Compound & Symmetry & System & Functional & Remark & Result \\
\hline
CuPt-ordered InGaSb₂ & - & +2.4% isotropic strain within the (0001) plane & PBE+D3 & - & energy relative to the unstrained cell 10.54 meV/atom; mean in-plane stress, positive in tension 2.035 GPa \\
titanium orthosilicate & P6̄m2, No. 187 & - & DFT-LDA & doubtful & hole mass (harmonic mean over directions) 1.667 m_e \\
Fe₃Co₅ & Pmm2, No. 25 & +0.75% uniaxial deformation along [001] & MACE-MPA-0 (machine-learned potential) & - & energy relative to the unstrained cell 0.439 meV/atom; uniaxial stress, positive in tension 1.615 GPa \\
HfSeTe & P2/m, No. 10 & -1.2% uniaxial deformation along [100] & PBE0 & - & calculated band gap 0.00 eV \\
Zr4SSe6Te & P3m1 & - & PBEsol+SOC & - & calculated band gap 0.00 eV \\
CoRh4Al5 & P4/m & at 10 GPa & DFT (PBEsol) & - & volume 12.2 Å³/atom \\
LiSc & P4mm, No. 99 & - & DFT (PBEsol) & - & calculated band gap 0.00 eV \\
SnSiO4 & Cmmm & +2.4% biaxial strain in the (010) plane & DFT (PBEsol) & - & lowest optical phonon at the zone centre (negative if imaginary) 167.7 cm⁻¹ \\